| compound | system | theory | remark | quadrupole coupling constant C_Q of ¹¹⁵In [MHz] | η$_{Q}$ |
|---|---|---|---|---|---|
| amorphous ternary oxide containing indium and gallium in a mole ratio of 2 to 1 | In atom (bonded to 6 O; 3.89 Å from the defect) at an O vacancy holding one H (charge +1; as H on metal; the missing O was bonded to 4 In; nearest metals In at 2.2 Å, In at 2.2 Å, In at 2.4 Å, In at 2.6 Å and In at 3.6 Å) | r²SCAN | such values missed their lab check, which had only other elements; a learned potential made the glass | -116 | 0.65 |